SOGGA gives C-site Si (site 2 of 2) in rhombohedral TiMoC$_{2}$ [No. 160] (12.5% Si) a density of states within about 0.4 eV of the Fermi level of 0.184 states/eV per atom.
DFT-r2SCAN gives a slab model of the (110) surface of Pd$_{3}$Te (about 14 Å thick, with Zr for the outermost Pd) (remark: doubtful: the cells may differ in a second way, such as a distortion that only some of them made, so their differences needn't come from the stated change) a density of states within about 0.2 eV of the Fermi level of 0.496 states/eV per atom.
r2SCAN+SOC predicts that the tetragonal SrCa$_{2}$Au$_{3}$ (101) surface [No. 123] (10.3 Å film) has a density of states within about 0.2 eV of the Fermi level of 0.574 states/eV per atom.
DFT-r2SCAN predicts that Pb4Si4Ge5C3 [Imm2] has a density of states within about 0.4 eV of the Fermi level of 0.282 states/eV per atom.
DFT-PBEsol gives HoTlSe2 [R-3m] a volume of 27.5 Å³/atom.
EAM (force field) predicts that monoclinic Pd$_{8}$Au$_{3}$ [No. 12] has a bulk modulus of 180 GPa.
DFT-HSE06 gives a neutral missing N atom (next to 4 Y and 2 Zr) in rhombohedral Y$_{5}$Zr$_{3}$N$_{8}$ [No. 166] (32-atom cell, from the pure elements) (remark: doubtful: it includes the strain energy of another functional's geometry) a formation energy of 4.07 eV.
DFT-HSE06 gives Ti-site Pd in L12 TiPt$_{3}$ [No. 221] (1 in 8) (remark: doubtful) a density of states within about 0.4 eV of the Fermi level of 0.387 states/eV per atom.
In the lab, Ru2Ge3 (P-4c2) shows a band gap of 0.34 eV (tetragonal high-temperature phase, high-temperature phase, gap derived from resistivity, resistivity vs temperature). M06-2X gives high-temperature Ru$_{2}$Ge$_{3}$ a theoretical widest gap near the Fermi level of 2.788 eV and a theoretical gap between filled and empty levels of 2.788 eV.
DFT-HSE06 predicts that the tetragonal AgIn$_{5}$Sb (100) surface [No. 107] (8.2 Å film) has a theoretical band gap of 0.00 eV.
PET-OMat-S (machine-learned potential) predicts that VIn15 [C2] (far pair) (remark: doubtful: the cell, or its vacuum, may be too small for this result) has an interaction energy of the pair (negative for attraction) of -0.073 eV.
BLYP+U gives the cubic NdP (001) surface [No. 225] (5.8 Å film) a magnetic moment of 1.51 μB/atom.